DFT results

According to VASP (LDA), Ce-doped {Lu6Ca4Y2}[Al4Hf4](Al12)O48 has an emission transition energy of 2.619 eV and a vibrational broadening at room temperature of 229 meV.
At the r2SCAN+rVV10 level, TlHgCl3 (Pnma) shows a ρ of 6.34 g/cc, an energy above the convex hull of competing phases of -15 meV atom⁻¹ and an E_coh per atom of 2.43 eV per atom.
At the PBE, with faces that PET-OMat relaxed and DFT didn't level, Y2B2Cl (P-6m2) (face: (0 0 1)) shows an energy of formation for a particle size of 5 nm, from surface slabs optimised solely by an ML potential of -0.923 eV per atom.
At the r²SCAN level, the (010) surface of KP4N7 (Pmn21) shows an ionization potential (IP) of 5.95 eV.
According to VASP (PBEsol with hybrid band edges), sodium-doped SnSe with a dopant concentration of 10^18.55 cm⁻³, grown at 300 °C and anion share 1 (remark: an upper limit) has a log10 of the compensating charge density in cm⁻³ of 12.
At the HSE (33% exact exchange) defect energies with mass action level, lithium-doped CuI with a dopant concentration of 10^15 cm⁻³, grown at 280 °C and anion share 1 shows a log10 of the hole concentration in cm⁻³ of 20.71, a log₁₀ of the solubility C_sol in cm⁻³ of 20.58 and a chemical potential excess over saturation of -0.613 eV.
According to GGA-PBE, the (111) surface of TaB (Cmcm) has an E_vac − EF of 4.31 eV. Experiment gives TaB (Cmcm) a work function of 2.9 eV.
At the r²SCAN level, H at an interstitial site in TmRh3B2 (P6/mmm) (remark: 4f moments left out) shows an E_bind (single H interstitial) of -0.42 eV, a relaxation volume of one H interstitial of 3.1 Å³ and a ΔM_tot of the cell on adding one H atom of 0.00 Bohr magnetons.
At the r²SCAN level, Ba3AlSnF5 (R3m) shows an E_form of -3.14 eV per atom.
According to r2SCAN+rVV10, Li2PbCl6 (C2/m) has an E_form of -1.46 eV per atom.
At the r²SCAN level, Ru2Os2Ir3 (P-3m1) shows a ρ of 19.71 g/cc, an energy above the convex hull of competing phases of 13 meV atom⁻¹, an E_coh per atom of 7.19 eV per atom and a DOS at the Fermi level of 0.75 per eV per atom.
At the B3LYP-D3(BJ) saddle energies with OrbMol vibrations in transition-state theory and a hole-coating simulation level, SiMeCl2(NMe2), 400 °C shows a log10 of the exposure required for full coverage of the hole, in Pa·s of 3.88.
According to our DFT code (r2SCAN, Freysoldt), ZrO2 monovacancy (3-fold coordinated site, Δμ(O) = −2 eV) has a first-electron thermal trap depth below the CBM of 1.33 eV, an E_relax for the first trapped electron of 1.03 eV, an optical trap depth E_opt for the first electron of 2.36 eV, a U value of the defect of 0.545 eV and a binding energy of 0.000 eV.
At the GGA-PBEsol level, ScAlF6 (R-3) shows a total magnetic moment per atom of 0.00 μB/atom.
At the GGA-PBE level, RbPd2P2 (I4/mmm) shows a ρ of 5.10 g/cc, an E_coh per atom of 3.49 eV per atom and a DOS at the Fermi level of 0.46 per eV per atom.
At the r2SCAN+rVV10 level, the (100) surface of YBiCl6 (Amm2) (against: GaAs) shows an IE (semilocal DFT) of 7.14 eV and a semilocal EA of 3.71 eV.